BaLaGaO$_4$ (space group P2$_1$2$_1$2$_1$, no. 19), temperature: 300 / HSE / lattice thermal conductivity in HSE06 at 300 K in the best direction: 1.79 W/(m K) / mean lattice thermal conductivity with one isotope of each element at 300 K by the Boltzmann equation in HSE06: 1.75 W/(m K) / share of the heat-carrying phonons' scattering that is by four-phonon collisions at 300 K by the Boltzmann equation in HSE06: 8.9 % / free path beyond which half of the heat is carried at 300 K by the Boltzmann equation in HSE06: 20.9 nm / lattice thermal conductivity along a at 300 K by the Boltzmann equation in HSE06: 1.68 W/(m K) / lattice thermal conductivity along b at 300 K by the Boltzmann equation in HSE06: 1.79 W/(m K)
Li$_3$Nb$_3$MoRu$_4$Ge$_4$ (space group R3m, no. 160), temperature: 300 / r²SCAN (remark: without scattering by electrons) / lattice thermal conductivity in its best direction at 300 K by the Boltzmann equation in r2SCAN: 18.69 W/(m K) / mean lattice thermal conductivity with one isotope of each element at 300 K by the Boltzmann equation in r2SCAN: 19.74 W/(m K) / lattice thermal conductivity along a at 300 K by the Boltzmann equation in r2SCAN: 17.67 W/(m K) / lattice thermal conductivity along b at 300 K by the Boltzmann equation in r2SCAN: 17.67 W/(m K) / lattice thermal conductivity along c at 300 K by the Boltzmann equation in r2SCAN: 18.69 W/(m K)